Within LAK on r²SCAN geometries, an In atom (neighbours O at 2.04, 2.14, 2.19 and 2.19 Å; nearest metal Zn at 3.13 Å; 1.96 Å from the defect) with the most spin in its sphere at an O vacancy (charge +1; the missing O was bonded to 3 In and 1 Zn; nearest metals Zn at 1.8 Å, In at 2.0 Å, In at 2.3 Å, In at 2.5 Å and Ga at 3.6 Å) in InGaZnO4 (amorphous) (remark: not checked against measurements; a learned potential made the glass; the isotropic part lacks core polarization; this form is never the stable one in HSE06) is found to have an A_iso(¹¹⁵In) of 945 MHz, a principal ¹¹⁵In hyperfine coupling constant of least magnitude of 897 MHz, a ¹¹⁵In hyperfine coupling tensor principal component (intermediate in magnitude) of 898 MHz and a principal value of A(¹¹⁵In) with the largest magnitude of 1040 MHz.